Simulation summary

Within r²SCAN+rVV10, Np(PO₄)F₂ (Pmmn) is found to have a CBM effective mass of 21.00 m_0.